{"formula": "reaction Rh(EtCp)(chd)* → Rh(chd)* + (EtCp)* on Rh(111) precovered with 7.6 O per nm²", "case": "1.57 nm² cell, chd: 1,3-cyclohexadiene", "xc": "optB88-vdW//rev-vdW-DF2", "remark": "the same calculation in rev-vdW-DF2 missed its lab check on clean surfaces' barriers; the layer rearranges into a lower form than its reference; includes a transfer of charge that depends on the cell, and is probably overstated; the layer has a lower arrangement that the search missed; counts from the reactant's rearranged layer; the top may be too high, as its layer is in a higher form than the reactant's; the search may have missed a lower arrangement of the layer; DFT didn't follow the whole path", "E_a from the adsorbed reactant [eV]": 1.18}
{"formula": "α-quartz GeO2", "sg": "No. 152", "case": "F_O, μ_tot(q = 0) = 1 μB, μ_tot(q = -1) = 0 μB, q = 0 in a metastable atomic configuration", "xc": "r2SCAN", "remark": "one charge is never the lowest (negative U); it has rearranged away from the named sites; such values missed their lab check", "E(q = 0, R_eq of q = -1) − E(q = 0, R_eq of q = 0) [eV]": 2.04}